crystal; symmetry; method; result
cubic RuWNbTa; F-43m, No. 216; r²SCAN; average volume per atom 16.2 A^3/atom
fluorite-type plutonium dihydride; -; r²SCAN; Pu–H nearest-neighbor distance 2.31 Å
tetragonal AlNi14Ta; P4/mmm, No. 123; r²SCAN; net magnetic moment μ 0.40 Bohr magnetons per atom
triclinic Tl4GeSiS6; P1, No. 1; r2SCAN+rVV10; electron effective mass m* 0.51 m₀